First-principles data

Task: estimate the PBEsol result for the point defect Se_{S}^× (site 1 of 5) in Zn7S5SeTe (R3m) (42-atom supercell, elemental reference states).
Answer: formation energy 0.3 eV

Task: estimate the HISS result for a two-dimensional crystal of WMo2S5Te.
Answer: calculated widest gap near the Fermi level 2.162 eV and calculated gap between filled and empty levels 2.162 eV

Task: estimate the MS-B86bl result for the point defect v_{Ga}^× (site 1 of 3) in Sc2RhGa8 (P4/mmm) (calculated in a cell of 33 atoms).
Answer: density of states within about 0.4 eV of the Fermi level 0.321 states/eV per atom

Task: estimate the PBEsol result for Si6C5Ge (C222).
Answer: calculated gap between filled and empty levels 0.036 eV

Task: estimate the PBEsol result for the point defect Ga_{Al} (next to 8 Al and 6 Cr) in Cr4Al3 (I4/mmm) (site fraction 1/15).
Answer: lattice constant a 2.955 Å, lattice constant c 20.12 Å, mean distance from the doped site to its 14 nearest neighbours 2.767 Å and change in volume per atom -0.047 %

Task: estimate the r²SCAN result for the (100) surface of Zr2AuAl2 (P4/mbm) (16.4 Å thin film).
Answer: surface energy 1.9 J/m2

Q: What does r²SCAN give for the point defect v_{C}^× (site 2 of 4) in NbTi5C6 (P2/m) (calculated in a cell of 24 atoms)?
A: The mean outward shift of the defect site's first shell of neighbours is 0.083 Å and the largest shift of a host atom is 0.087 Å.

Task: estimate the HLE16 result for Lu substituting for Pt in half-Heusler TiPtGe (F-43m) (12.5% Lu) (remark: doubtful: the cells may differ in a second way, such as a distortion that only some of them made, so their differences needn't come from the stated change).
Answer: largest spin moment on one atom 1.603 μB

Q: What does HSE06 give for the point defect Y_{Sr} in SrPd4Si (Pmma) (site fraction 1/4)?
A: The substitution energy is -1.0 eV.

Task: estimate the optPBE-vdW result for Si substituting for Ge (4-fold site) in La2Zn4SnGe3 (C222) (1 in 9).
Answer: density of states within about 0.4 eV of the Fermi level 0.422 states/eV per atom

Q: What does PET-MAD-S 1.6 (machine-learned potential) give for the (10-10) surface of ordered W1.5Mo1.5Al (R32) (4.0 Å thin film)?
A: The surface energy is 2.9 J/m2.

Q: What does r²SCAN give for the (010) surface of Sn4OF6 (P212121) (10.7 Å thin film)?
A: The surface energy is 0.1 J/m2.